First-principles data

[PBEsol on HSE06 geometries] alpha-Al₂O₃ (R-3c), Rh at an interstitial site, charge +2, spin 1/2, about Ci symmetry, nucleus: Al with 6 O at 1.80 to 2.09 Å and 1 Rh at 2.27 Å, 2.27 Å from the atom with the most spin, mean of 2 alike (remark: the isotropic part lacks core polarization): isotropic ²⁷Al hyperfine coupling a = -8.63 MHz, axial ²⁷Al hyperfine coupling b (A∥ = a + 2b) = 0.80 MHz
[PBEsol on HSE06 geometries] wurtzite AlN (P63mc), Y on Al's site next to a vacancy of N, charge -2, spin 1/2, about Cs symmetry, nucleus: Al with 4 N at 1.86 to 1.90 Å, 5.3 Å from the atom with the most spin, mean of 2 alike (remark: the isotropic part lacks core polarization): isotropic ²⁷Al hyperfine coupling a = 39.9 MHz, axial ²⁷Al hyperfine coupling b (A∥ = a + 2b) = 2.13 MHz